First-principles data

Ge(100)-(2×1), with one OH and one H on each dimer, and every OH on the same side of the row, surface Ge atom (bonded to O and 2 Ge, and to O of the adsorbate; 1.6 Å below the adsorbate-free surface's top heavy atom) beside reacted RuO4 (turned into HO4Ru (with H from the slab, on Ge)), coverage 0.78 per nm²; HSE06 ΔSCF on r2SCAN+rVV10 geometries (remark: its lab check passed, but had no case like this; a 3p hole stands in for the 3d one; other products may be lower); core-level Ge 3d5/2 binding energy (from the vacuum level of the adsorbate-free surface, calibrated to one measured line): 35.01 eV; core-level Ge 3d5/2 binding-energy shift (relative to the substrate's own line): 1.05 eV